DFT results

| formula | space group | case | theory | remark | result |
|---|---|---|---|---|---|
| InCuFe2S4 | I-42m, No. 121 | (001) biaxial strain, ε∥ = +1.5%, ε⊥ = 0 | DFT-PBEsol | - | mean nearest-neighbour distance 2.294 Å; minimum first-shell coordination distance d_min of Cu 2.287 Å; maximum first-shell bond length around copper 2.287 Å |
| TaHfW2 | Fm-3m, No. 225 | at the lattice parameters of TaNbW2 | DFT-r2SCAN | - | mean nearest-neighbour distance 2.797 Å; mean bond length between the Hf site and its 8 nearest neighbours 2.797 Å |
| IrCuC4 | Cmmm, No. 65 | at the lattice parameters of IrCuO4 | DFT-r2SCAN | - | mean nearest-neighbour distance 1.916 Å; mean bond length between the C site and its 3 nearest neighbours 1.957 Å |
| Cr8Sn | I4/mmm, No. 139 | at the lattice parameters of Fe8Sn | DFT-PBEsol | - | mean nearest-neighbour distance 2.393 Å; mean bond length between the Cr site and its 12 nearest neighbours 2.575 Å |
| Pt5GaAs | P4/mmm | +3% shear strain between [100] and [001] | DFT-r2SCAN | - | mean nearest-neighbour distance 2.575 Å; minimum first-shell coordination distance d_min of As 2.492 Å; maximum first-shell bond length around arsenic 2.580 Å |
| Ru3Ni | Cmmm, No. 65 | at the lattice parameters of Fe3Ni | DFT-PBEsol | - | mean nearest-neighbour distance 2.367 Å; d_avg (Ru site to first-shell neighbours) 2.550 Å |
| Pt4Pd4Ga | I4/mmm | on the lattice of Pt4Ni4Ga | DFT-r2SCAN | - | mean nearest-neighbour distance 2.574 Å; mean bond length between the Pd site and its 12 nearest neighbours 2.640 Å |
| Ag2ZnSiSe2Te2 | C2 | on the lattice of Ag2CdSiSe2Te2 | DFT-HSE06 | - | mean nearest-neighbour distance 2.512 Å; mean bond length between the Zn site and its 4 nearest neighbours 2.686 Å |
| Ta2Nb5 | I4/mmm, No. 139 | (001) biaxial strain, ε∥ = +2%, ε⊥ = 0 | DFT-r2SCAN | - | mean nearest-neighbour distance 2.895 Å; minimum first-shell coordination distance d_min of Nb 2.893 Å; maximum first-shell bond length around niobium 2.900 Å |
| Sc2Mn4SiGeC2 | Amm2 | +4.5% shear strain between [100] and [001] | DFT-r2SCAN | - | mean nearest-neighbour distance 2.050 Å; minimum first-shell coordination distance d_min of C 1.789 Å; maximum first-shell bond length around carbon 1.810 Å |
| CrSe2 | - | sheet | DFT-PBEsol | not the ground state | mean nearest-neighbour distance 2.454 Å; out-of-plane distance between the outermost atoms 2.969 Å; length of lattice vector a 3.384 Å; mean bond length between the Se site and its 3 nearest neighbours 2.454 Å |
| FeAl | Pm-3m, No. 221 | [110] axis strained by +2%, remaining dimensions unchanged | DFT-PBEsol | - | mean nearest-neighbour distance 2.464 Å; minimum first-shell coordination distance d_min of Al 2.464 Å; maximum first-shell bond length around aluminum 2.497 Å |
| Sr3VN3 | Cmcm | on the lattice of Sr3NbN3 | DFT-HSE06 | - | mean nearest-neighbour distance 2.177 Å; mean bond length between the V site and its 3 nearest neighbours 1.820 Å |
| MgCd2F6 | P-31m | on the lattice of MgZn2F6 | DFT-PBEsol | - | mean nearest-neighbour distance 1.947 Å; mean bond length between the Cd site and its 6 nearest neighbours 2.136 Å |
| Cr7Ge | Pm-3, No. 200 | (111) biaxial strain, ε∥ = +2%, ε⊥ = 0 | DFT-r2SCAN | doubtful | mean nearest-neighbour distance 2.323 Å; minimum first-shell coordination distance d_min of Cr 2.246 Å |
| tetragonal LaVO4 | I4_1/amd, No. 141 | [100] axis strained by +2%, remaining dimensions unchanged | DFT-r2SCAN | - | mean nearest-neighbour distance 1.845 Å; minimum first-shell coordination distance d_min of O 1.718 Å; maximum first-shell bond length around oxygen 1.721 Å |
| AgCuF6 | P312, No. 149 | sheared by +2.4% between the [1-100] and [0001] axes | DFT-r2SCAN | - | mean nearest-neighbour distance 1.901 Å; minimum first-shell coordination distance d_min of Cu 1.878 Å; maximum first-shell bond length around copper 1.888 Å |
| La4Al2O | I4/mmm, No. 139 | sheared by +3.6% between the [110] and [001] axes | DFT-r2SCAN | - | mean nearest-neighbour distance 2.809 Å; minimum first-shell coordination distance d_min of Al 3.196 Å; maximum first-shell bond length around aluminum 3.578 Å |
| Sr2Pd3CuBi4 | P-4m2, No. 115 | [100] axis strained by -2.4%, remaining dimensions unchanged | DFT-r2SCAN | - | mean nearest-neighbour distance 2.876 Å; minimum first-shell coordination distance d_min of Pd 2.687 Å; maximum first-shell bond length around palladium 2.787 Å |
| IrSeBr | Pmmn, No. 59 | at the lattice parameters of IrSBr | r2SCAN+D3(BJ) | - | mean nearest-neighbour distance 2.433 Å; mean bond length between the Se site and its 4 nearest neighbours 2.404 Å |
| LiAl2IO6 | R3, No. 146 | at the lattice parameters of LiNi2IO6 | DFT-HSE06 | - | mean nearest-neighbour distance 1.886 Å; mean bond length between the Al site and its 6 nearest neighbours 1.960 Å |
| AgGaO2 | Pna21 | +1.8% shear strain between [001] and [010] | DFT-HSE06 | - | mean nearest-neighbour distance 1.968 Å; minimum first-shell coordination distance d_min of O 1.837 Å; maximum first-shell bond length around oxygen 1.850 Å |
| AlB2-type ZrB2 | - | [0001] axis strained by +2%, remaining dimensions unchanged | DFT-r2SCAN | - | mean nearest-neighbour distance 2.077 Å; minimum first-shell coordination distance d_min of Zr 2.574 Å; maximum first-shell bond length around zirconium 2.574 Å |
| PbSiAs2 | I-42d, No. 122 | at the lattice parameters of CdSiAs2 | DFT-r2SCAN | - | mean nearest-neighbour distance 2.396 Å; mean bond length between the Pb site and its 4 nearest neighbours 2.788 Å |
| beta-NaC2N3 | - | at the lattice parameters of AgC2N3 | DFT-r2SCAN | - | mean nearest-neighbour distance 1.376 Å; mean bond length between the Na site and its 2 nearest neighbours 2.310 Å |
| Mg3PdAu5Zn3 | Imm2, No. 44 | [100] axis strained by +1.5%, remaining dimensions unchanged | DFT-r2SCAN | - | mean nearest-neighbour distance 2.723 Å; minimum first-shell coordination distance d_min of Pd 2.701 Å; maximum first-shell bond length around palladium 2.773 Å |
| Ru2Cu7Al3 | I-4m2 | +3% biaxial strain in the (001) plane, other dimensions held | DFT-r2SCAN | - | mean nearest-neighbour distance 2.608 Å; minimum first-shell coordination distance d_min of Cu 2.575 Å; maximum first-shell bond length around copper 2.723 Å |
| CrGeAl2 | I4/mmm | +3.6% shear strain between [100] and [001] | DFT-PBEsol | - | mean nearest-neighbour distance 2.645 Å; minimum first-shell coordination distance d_min of Al 2.639 Å; maximum first-shell bond length around aluminum 2.820 Å |
| SiC | P-4m2, No. 115 | (001) biaxial strain, ε∥ = +1%, ε⊥ = 0 | DFT-r2SCAN | - | mean nearest-neighbour distance 1.812 Å; minimum first-shell coordination distance d_min of C 1.724 Å; maximum first-shell bond length around carbon 1.871 Å |
| Ta3W | Immm | +5.4% shear strain between [100] and [010] | DFT-r2SCAN | - | mean nearest-neighbour distance 2.758 Å; minimum first-shell coordination distance d_min of W 2.757 Å; maximum first-shell bond length around tungsten 2.901 Å |
| KNaTl2Cl8 | I-4, No. 82 | [100] axis strained by -3%, remaining dimensions unchanged | DFT-r2SCAN | - | mean nearest-neighbour distance 2.548 Å; minimum first-shell coordination distance d_min of K 3.050 Å; maximum first-shell bond length around potassium 3.228 Å |
| HP1-SiS2 | - | sheared by +3.6% between the [010] and [100] axes | HSE06+D3 | - | mean nearest-neighbour distance 2.123 Å; minimum first-shell coordination distance d_min of Si 2.120 Å; maximum first-shell bond length around silicon 2.132 Å |